Computed values

C$_8$H$_6$N$_2$O$_2$Se$_4$ (space group P$\bar{1}$), (100) in-plane biaxial strain of +0.8%
functional: r2SCAN+D3(BJ)
remark: doubtful
a-axis length: 4.648 angstrom